{"formula": "As_2O≡Ga• centre near the interface of Al2O3 on cation-terminated In0.5Ga0.5As(001)", "case": "0.4 Å into the In0.5Ga0.5As from interface 1, the upper cation-terminated (001) face of In0.5Ga0.5As against Al2O3", "xc": "TASK", "remark": "one site in one model; the same calculation in HSE06 failed its lab check on Si and SiC", "Fermi level position above the In0.5Ga0.5As VBM where the stable charge state changes between +1 and 0 [eV]": 0.64}